Simulation summary

Crystal  Symmetry  Case  Method  Density of states within about 0.4 eV of the Fermi level [states/eV per atom]
B2 AlNi  No. 221  -  DFT (LDA)  0.439
TaMoSSe3  P3m1  Cl substituting for Se (site 1 of 3), under +1% of biaxial strain in the (0001) plane, 8.33% Cl  DFT (LDA)  0.275